## PtTiGeSi [P4mm]
DFT (PBEsol) results
density of states within about 0.2 eV of the Fermi level: 0.721 states/eV per atom
mean Fermi velocity: 3.969 10⁵ m/s
shear modulus (Hill average): 47.02 GPa
Young's modulus (Hill average): 128.3 GPa
elastic constant C11: 166.9 GPa
elastic constant C12: 152.4 GPa

## Ti$_{2}$PtAl$_{3}$ [Cmmm], +4.5% [100]/[010] shear strain
optB88-vdW results
density of states within about 0.2 eV of the Fermi level: 0.677 states/eV per atom

## Ta5Se4 [I4/m]
r2SCAN+D3(BJ) results
density of states within about 0.2 eV of the Fermi level: 0.466 states/eV per atom

## PtNiCu$_{3}$Al$_{5}$ [Cm]
DFT (PBEsol) results
density of states within about 0.2 eV of the Fermi level: 0.289 states/eV per atom